Crystal & Symmetry & System & Method & Remark & Result \\
\hline
Cu$_2$GaO$_4$Sc & P-3m1 & (11-20) face, film 7.7 angstroms in thickness & r2SCAN & - & mean distance to the nearest neighbour 1.870 Å; distance between the film's outermost nuclei 6.273 Å; shortest distance between two atoms 1.815 Å \\
ordered In$_{0.5}$Al$_{0.5}$Sb & R3m & (11-20) face, film 6.7 angstroms in thickness & PBE & doubtful: the gap is so narrow that the bands may be crossed or inverted & calculated smallest direct gap 0.308 eV \\
GeSiO4 & C2221 & (110) surface, 10.0 Å film & PBEsol & - & surface energy 1.0 J/m2 \\
ordered Mg$_{0.6}$Zn$_{0.4}$O & C2/m & (100) face, film 17.5 angstroms in thickness & rigid-ion Morse (force field) & - & surface energy 2.8 J/m2 \\
As$_2$BiHf$_3$Ru$_3$ & P3 & - & PBEsol & - & formation energy -0.6 eV/atom \\
GeHfV & - & slab model of the (001) surface, thickness: approx. 7 Å, indexing: ordered cell, substitution: As for outermost Ge & PBE & - & mean distance to the nearest neighbour 2.642 Å; height between the outermost atoms 4.336 Å; distance from a replaced site to the nearest atom of the rest of the film 2.647 Å \\
ordered Zr$_{0.5}$Ti$_{0.5}$O$_2$ & P2$_1$ & (001) face, film 15.4 angstroms in thickness & r2SCAN & - & mean distance to the nearest neighbour 1.977 Å; distance between the film's outermost nuclei 14.49 Å; shortest distance between two atoms 1.878 Å \\
AlAs$_3$Ga$_2$ & P3m1 & - & HSE06@PBE & - & calculated widest gap near the Fermi level 1.436 eV; calculated gap between filled and empty levels 1.436 eV \\
CuO$_2$Sn & P4mm & nanosheet, number of layers: 1 & r2SCAN+D3(BJ) & - & formation energy -0.8 eV/atom \\
aurostibite (AuSb$_2$) & - & (001) face, film 6.7 angstroms in thickness & MACE-MPA-0 (machine-learned potential) & - & surface energy 0.4 J/m2 \\
ordered Sc$_{0.5}$Al$_{0.5}$N & Cm & (010) face, film 15.4 angstroms in thickness & PET-OMat-S (machine-learned potential) & - & surface energy 1.6 J/m2 \\
ordered In$_{0.875}$Al$_{0.125}$N & P-42m & substitutional mercury on the indium site (site 3 of 4), doped with 7.14% mercury & r2SCAN & - & lattice constant a 4.912 Å; lattice constant c 9.933 Å; mean distance from the doped site to its 4 nearest neighbours 2.296 Å; change in volume per atom 0.654 % \\
AsIRh & P3m1 & substitutional tin on the arsenic site, 1 out of 9 & PBE+D3(BJ) & - & density of states within about 0.4 eV of the Fermi level 0.459 states/eV per atom \\
TiGe2 & - & (010) film, about 11 Å thick, with Si for the outermost Ge & PBEsol & - & calculated band gap 0.0 eV \\
In$_2$S$_3$ & R-3c & (0001) face, film 8.9 angstroms in thickness & LDA & - & electron affinity 5.4 eV \\
ordered Hf$_{1.5}$Ti$_{0.5}$CN & P4mm & substitutional chlorine on the nitrogen site (next to 2 Hf and 4 Ti), 1 out of 8 & r2SCAN & - & density of states within about 0.4 eV of the Fermi level 0.244 states/eV per atom \\